Simulation summary

We ran r2SCAN+rVV10 on amorphous AsTeS (atomic ratio As:Te:S = 22:49:29) (remark: a learned potential made the glass) and found that its harmonic phonon specific heat at 500 K is 0.277 J/g·K and its harmonic phonon specific heat at 600 K is 0.278 J/g·K.

We ran r2SCAN+rVV10 on amorphous Al50Ge50 oxide (remark: a learned potential made the glass; this method failed its lab check; its conductivities tend to be low) and found that its κAF(600 K) is 1.06 W/(m K).

We ran r2SCAN+rVV10 on amorphous Hf–Al–O–N (25.9 at.% Hf, 14.6 at.% Al, 31.6 at.% O and 28 at.% N) (remark: a learned potential made the glass) and found that its average Born effective charge of Al is 2.92 e, its average Born effective charge of Hf is 4.70 e, its average Born effective charge of N is -3.05 e and its average Born effective charge of O is -2.50 e.

When amorphous Hf–Ta–Zr–O (18.1 at.% Hf, 9.2 at.% Ta, 4.5 at.% Zr and 68.2 at.% O) is calculated with r2SCAN with HSE06's shift (remark: a learned potential made the glass), the calculated optical band gap (Tauc) is 4.960 eV and the index of refraction at 633 nm is 2.133.